compound; space group; system; experimental value; method; remark; result
monoclinic CoGe(100) surface; -; 16.9 Å thin film; -; r²SCAN; doubtful: it includes the strain energy of another functional's geometry; specific surface energy 1.85 J/m^2
Nb4VSe8; P63/mmc; neutral V-on-Nb antisite (site 2 of 2), 26-atom cell; -; GGA-PBEsol; -; "average outward breathing displacement of the defect's nearest neighbours -0.069 Å; largest displacement of a host atom 0.070 Å"
MnFeNi2; I-4m2; -; -; SevenNet-l3i5 (machine-learned potential); -; B0 192 GPa
SbSe3(100) surface; P4/mmm; 11.6 Å thin film; -; PET-OMAD-S (machine-learned potential); -; specific surface energy 0.15 J/m^2
Cd2HgF6(100) surface; Immm; 7.7 Å thin film; -; HSE06@PBE; -; ionization potential 8.95 eV
BaPbNb2O6; P4/mmm; -; -; GGA-PBEsol; -; "cell parameter a 4.058 Å; c lattice constant 8.124 Å"
Pb6S3SeTe2; P2/m; In substituting for Pb (next to 4 S and 2 Te), 1 in 12; -; r²SCAN; doubtful: it includes the strain energy of another functional's geometry; energy of substitution 0.64 eV
Janus PtSSe; P3m1; -; -; GGA-PBE; doubtful; density of states within about 0.2 eV of the Fermi energy 0.160 states/eV per atom
ZrO2; P42/nmc; (100) surface, 10.9 Å film; ZrO2 (tetragonal, P42/nmc): smallest direct gap = 5.87 eV (film, nanostructure, 5 nm layers in Al2O3 nanolaminate, Al2O3 absorption subtracted, optical transmission and reflection); HSE03; doubtful: the cells may differ in a second way, such as a distortion that only some of them made, so their differences needn't come from the stated change; calculated Eg^dir 4.885 eV
MoReS3Se; P3m1; P substituting for Se, under -3% of biaxial strain in the (0001) plane, 1 in 4; -; PBE+D3(BJ); -; energy of substitution -0.35 eV
NiAs-type SnCu(10-10) surface; -; 14.3 Å thin film; -; r²SCAN; -; specific surface energy 0.86 J/m^2
defect chalcopyrite CdGa2Te4; I-4; neutral Te-on-Ga antisite (site 2 of 2), 35-atom cell; -; GGA-PBE; -; "average outward breathing displacement of the defect's nearest neighbours 0.351 Å; largest displacement of a host atom 0.419 Å"